DFT results

We ran r2SCAN+rVV10 shifted to the HSE06 gap on orthorhombic SmYS2Cl2 (Pmm2) (remark: 4f levels left out) and found that its onset of direct absorption at 1 per μm is 4.18 eV, its calculated onset above band gap is 0.41 eV, its onset of direct absorption at 10 per μm is 4.36 eV, its direct absorption at 589 nm is 0.00 per μm and its efficiency of an ideal solar cell 0.5 μm thick by direct absorption is 0.0 %.
We ran r2SCAN+rVV10 shifted to the HSE06 gap on monoclinic Na2(NH3)H2 (Cm) and found that its onset of direct absorption at 1 per μm is 4.83 eV, its calculated onset above band gap is 0.58 eV, its onset of direct absorption at 10 per μm is 4.86 eV, its direct absorption at 589 nm is 0.00 per μm and its efficiency of an ideal solar cell 0.5 μm thick by direct absorption is 0.0 %.